Simulation summary

crystal, symmetry, method, spin moment at the Eu site [μ_B]
hexagonal EuAuSb, "P6_3/mmc, No. 194", PBE0, 6.96